Crystal  System  Theory  Remark  E_IS − E(site⁰) − E(HF, gas) [eV]  Energy of the transition state with respect to the neutral site plus free HF [eV]  Energy of the final state with respect to the neutral site plus free HF [eV]
O vacancy near the interface of the (001) face of monoclinic HfO2 on amorphous SiO2  6.0 Å into the amorphous SiO2 from interface 1, total charge 0, reaction: Si-Si + HF → Si-F + H-Si  HSE  one path at one site in one model; not checked against measurements  -0.11  1.80  -1.04